* loss of one I atom from adsorbed SiI3 to the surface, forming SiI2* and I*, on Si-terminated WSi2(112) in the tetragonal phase: harmonic transition-state theory on optB88-vdW//rev-vdW-DF2 (remark: the same calculation in rev-vdW-DF2 missed its lab check on barriers; a pose with a barely broken bond is lower) common logarithm of the rate constant of the back reaction in s⁻¹ per site, at 300 °C and unit coverages 5.8
* a-Si2N2O (NH2: 1.7 nm⁻², OH: 3.4 nm⁻², NH: 3.4 nm⁻²), Mo(CO)6 adsorbed, cell footprint 1.18 nm²: optB88-vdW//r²SCAN+rVV10 (remark: not checked against measurements; one patch of a glass that a learned potential made; the slab has a lower form) adsorption energy for molecular (undissociated) adsorption, negative if favorable -0.74 eV
* perovskite SrTiO3 with 1 In for Ti and 1 F for O in 4 formula units, lowest arrangement found, stress-free, space group P1, pseudocubic axes a ≤ b ≤ c: GGA-PBEsol (remark: the same calculation in r2SCAN+rVV10 missed its lab check; the cell is polar, so this may be a frozen ferroelectric's response; omits the quantum motion that keeps real SrTiO3 non-polar) soft phonon frequency for polarization along a 94 cm-1, frequency of the soft mode polarized along b 60 cm-1, frequency of the soft mode polarized along c 112 cm-1, soft-mode fraction of the ionic dielectric tensor component ε_ion,aa 0.19, soft-mode fraction of the ionic dielectric constant along b 0.11, soft-mode share of the c-axis lattice permittivity 0.10
* an extra Mo atom in organosilicate glass (SiCOH) with two methyl groups to three Si, Fermi level at mid-gap: HSE06 on r²SCAN geometries (remark: not checked against measurements; the glass is a bond-switching model; a higher charge may be more stable) equilibrium charge state 1 e
* InGaZnO4 (P2/m), Sn on Ga's site next to interstitial O, Ga and Zn ordered in rows, charge 0, spin 1/2, about C1 symmetry, nucleus: In with 7 O at 2.17 to 2.38 Å, 2.38 Å from the atom with the most spin: HSE (remark: this charge is never the stable one) ¹¹⁵In nuclear quadrupole coupling constant 186 MHz, EFG asymmetry (V_xx − V_yy)/V_zz 0.60, integrated spin magnetization in the atom's Voronoi volume -0.004 electrons, spin-up minus spin-down s occupation in the atom's PAW sphere -0.003 electrons, net p-electron spin within the atom's projector augmented-wave sphere -0.003 electrons, d-orbital spin population in the atom's PAW sphere 0.001 electrons
* gaseous GeH3(OMe)⁺, doublet, cation of: methoxygermane: ωB97X-D3(BJ) Hirshfeld partial charge on germanium 0.55 e, net Hirshfeld charge on each monatomic H ligand of the central Ge 0.01 e, methoxy group Hirshfeld charge q(OMe) 0.42 e, Hirshfeld N_α − N_β for the Ge atom 0.02, integrated spin density per monoatomic H ligand of the central Ge (Hirshfeld partitioning) 0.02, methoxido ligand spin population from Hirshfeld analysis 0.95
* neutral Na atom interacting with a neutral Cl atom in vacuum, pair energy minus the sum of the isolated-atom energies, lowest state found: scalar-relativistic ωB97M-V (remark: not checked against measurements) E_int at R = 1.5 Å 5.230 eV, E_int at R = 1.6 Å 2.042 eV, E_int at R = 1.8 Å -1.765 eV, E_int at R = 2 Å -3.470 eV
* elementary step *Al(CH3CH(CH2)CH3) + *H → *Al + *CH3CH(CH3)CH3 on the Al/Ni termination of NiAl(110): RPBE//rev-vdW-DF2 (remark: this method puts whole depositions too far uphill) surface reaction energy ΔE, each adsorbate in its own cell 0.60 eV
* the gas-phase abstraction RhCl(PF3)2 + SiH3 → Rh(PF3)2 + SiH3Cl: transition-state theory with Eckart tunneling on ωB97M-V//ωB97X-D3(BJ) (remark: not checked against measurements; in ωB97M-V at 300 °C it's limited by collisions, so only an upper bound; part of the path wasn't followed, so the barrier may be higher; overstated, as the saddle lies below the reactants) log10 of the ratio of reaction rate to collision rate at 100 °C in the high-pressure limit 0.0, log10 of the ratio of reaction rate to collision rate at 200 °C in the high-pressure limit 0.0, log10 of the ratio of reaction rate to collision rate at 300 °C in the high-pressure limit 0.0, log10 of the ratio of reaction rate to collision rate at 400 °C in the high-pressure limit 0.0
* Ti (P63/mmc), in shear on (10-10) along [-12-10], other stresses relaxed: r²SCAN (remark: in r2SCAN the structure is unstable, or nearly so, even before it's strained) ε_⊥ (normal to the slip plane) at shear strain γ = 1.4% 0.0 %, ε_⊥ (normal to the slip plane) at shear strain γ = 3.5% 0.1 %, ε_⊥ (normal to the slip plane) at shear strain γ = 7% 0.6 %, ε_⊥ (normal to the slip plane) at shear strain γ = 8.8% 1.1 %, ε_⊥ (normal to the slip plane) at shear strain γ = 10.5% 1.9 %, ε_⊥ (normal to the slip plane) at shear strain γ = 11.4% 2.4 %
* diamond cubic Si (Fd-3m), In on Si's site next to interstitial O, charge 0, spin 1/2, about Cs symmetry, nucleus: Si with 4 Si at 2.35 to 2.36 Å, 5.82 Å from the atom with the most spin: HSE (remark: the isotropic part lacks core polarization) Si-29 contact hyperfine constant -18.1 MHz, ²⁹Si anisotropic hyperfine parameter b (with A∥ = a + 2b) -5.18 MHz
* interstitial H near the interface of amorphous HfO2 on monolayer MoS2, 5.9 Å into the amorphous HfO2 from interface 2, bonded to 1 O at charge +1, bonded to 2 Hf at charge -1: HISS (remark: one site in one model; one charge is only metastable; not converged with the cell's size; the same calculation in HSE06 missed its lab check) ε(+1/-1) − E_VBM (monolayer MoS2) 3.45 eV